With PBEsol on HSE06 geometries, we obtain for the Co_Si defect in 4H-carborundum (space group No. 186) (4H polytype, charge -2, spin 3/2, on the hexagonal site of Si, about C3v symmetry, nucleus: C with 4 Si at 1.87 to 1.91 Å, 4.78 Å from the atom with the most spin, mean of 3 alike) an isotropic ¹³C hyperfine coupling constant of 2.23 MHz, an anisotropic ¹³C HFC A_aniso (A∥ = A_iso + 2A_aniso) of 0.34 MHz and a spin density integrated over the atom's Voronoi cell of 0.007 electrons.